{"formula": "Si", "case": "H interstitial next to a vacancy, charge -1, spin 1, about C3v symmetry, nucleus: H with 1 Si at 1.48 Å, part of the defect, 2.72 Å from the atom with the most spin", "xc": "HSE06 hybrid DFT", "remark": "the ground state is unsure", "A_iso(¹H) [MHz]": -1.35, "¹H anisotropic hyperfine constant b (A∥ = a + 2b) [MHz]": 0.44, "∫(ρ↑ − ρ↓) dV over the atom's Voronoi cell [electrons]": 0.094, "s-projected spin magnetization within the atom's PAW sphere [electrons]": -0.001, "local p-channel spin population (PAW-sphere projection) [electrons]": 0.001}
{"formula": "monoclinic ZrO2", "sg": "P21/c", "case": "interstitial F next to interstitial H, charge -1, spin 1/2, about C1 symmetry, nucleus: H with 1 O at 0.97 Å and 1 Zr at 2.43 Å, part of the defect, 2.43 Å from the atom with the most spin", "xc": "HSE06 hybrid DFT", "remark": "this charge is never the stable one", "A_iso(¹H) [MHz]": 10.1, "¹H anisotropic hyperfine constant b (A∥ = a + 2b) [MHz]": 2.35, "∫(ρ↑ − ρ↓) dV over the atom's Voronoi cell [electrons]": 0.013, "s-projected spin magnetization within the atom's PAW sphere [electrons]": 0.002}
{"formula": "alpha-Al₂O₃", "sg": "R3̄c", "case": "H interstitial next to a Ge substitutional on Al, charge +1, spin 1/2, about C1 symmetry, nucleus: H with 1 O at 0.99 Å, part of the defect, 3.37 Å from the atom with the most spin", "xc": "DD-PBE0 on HSE06 geometries", "remark": "this charge is never the stable one", "A_iso(¹H) [MHz]": 39.4, "¹H anisotropic hyperfine constant b (A∥ = a + 2b) [MHz]": 2.49, "∫(ρ↑ − ρ↓) dV over the atom's Voronoi cell [electrons]": 0.013}
{"formula": "beta-SiC", "case": "H interstitial next to the Si vacancy, 3C polytype, charge -1, spin 1, about C3v symmetry, nucleus: H with 1 C at 1.10 Å, part of the defect, 2.5 Å from the atom with the most spin", "xc": "HSE06 hybrid DFT", "A_iso(¹H) [MHz]": 0.33, "¹H anisotropic hyperfine constant b (A∥ = a + 2b) [MHz]": 0.47, "∫(ρ↑ − ρ↓) dV over the atom's Voronoi cell [electrons]": 0.035, "local p-channel spin population (PAW-sphere projection) [electrons]": -0.001}
{"formula": "monoclinic HfO2", "sg": "P21/c", "case": "N on O's site next to interstitial H, charge +1, spin 1/2, on the O site with 3 Hf at a mean 2.08 Å, about C1 symmetry, nucleus: H with 1 N at 1.03 Å and 1 Hf at 2.47 Å, part of the defect, 1.03 Å from the atom with the most spin", "xc": "r2SCAN on HSE06 geometries", "remark": "this charge is never the stable one", "A_iso(¹H) [MHz]": -46.5, "¹H anisotropic hyperfine constant b (A∥ = a + 2b) [MHz]": 24.3, "∫(ρ↑ − ρ↓) dV over the atom's Voronoi cell [electrons]": 0.036}
{"formula": "zinc-blende Si₀.₅Ge₀.₅", "case": "O interstitial next to a H interstitial, an ordered alloy, charge 0, spin 1/2, about Cs symmetry, nucleus: H with 1 Si at 1.52 Å, part of the defect, 4.59 Å from the atom with the most spin", "xc": "r2SCAN on HSE06 geometries", "remark": "this charge is never the stable one", "A_iso(¹H) [MHz]": 2.35, "¹H anisotropic hyperfine constant b (A∥ = a + 2b) [MHz]": 0.56, "∫(ρ↑ − ρ↓) dV over the atom's Voronoi cell [electrons]": 0.006}
{"formula": "α-quartz SiO₂", "case": "H interstitial next to a P substitutional on Si, charge -1, spin 1/2, about C1 symmetry, nucleus: H with 1 P at 1.44 Å, part of the defect, 1.44 Å from the atom with the most spin", "xc": "r2SCAN on HSE06 geometries", "remark": "this charge is never the stable one", "A_iso(¹H) [MHz]": 178, "¹H anisotropic hyperfine constant b (A∥ = a + 2b) [MHz]": 5.19, "∫(ρ↑ − ρ↓) dV over the atom's Voronoi cell [electrons]": 0.128}
{"formula": "GaAs", "case": "H interstitial next to the As vacancy, charge -1, spin 1/2, about C1 symmetry, nucleus: H with 1 Ga at 1.58 Å, part of the defect, 2.56 Å from the atom with the most spin", "xc": "r2SCAN on HSE06 geometries", "remark": "this charge is never the stable one", "A_iso(¹H) [MHz]": 1.33, "¹H anisotropic hyperfine constant b (A∥ = a + 2b) [MHz]": 5.31, "∫(ρ↑ − ρ↓) dV over the atom's Voronoi cell [electrons]": 0.064}
{"formula": "Si₂N₂O", "sg": "Cmc2₁", "case": "H interstitial next to a C substitutional on N, charge -1, spin 1/2, about C1 symmetry, nucleus: H with 1 C at 1.76 Å and 1 Si at 1.80 Å, part of the defect and with the most spin", "xc": "DD-PBE0 on HSE06 geometries", "remark": "this charge is never the stable one", "A_iso(¹H) [MHz]": 568, "¹H anisotropic hyperfine constant b (A∥ = a + 2b) [MHz]": 12.9, "∫(ρ↑ − ρ↓) dV over the atom's Voronoi cell [electrons]": 0.358}
{"formula": "C", "sg": "Fd-3m", "case": "interstitial C next to interstitial H, charge 0, spin 1/2, about Cs symmetry, nucleus: H with 1 C at 1.01 Å, part of the defect, 1.8 Å from the atom with the most spin", "xc": "r2SCAN on HSE06 geometries", "A_iso(¹H) [MHz]": 5.93, "¹H anisotropic hyperfine constant b (A∥ = a + 2b) [MHz]": 6.03, "∫(ρ↑ − ρ↓) dV over the atom's Voronoi cell [electrons]": 0.002}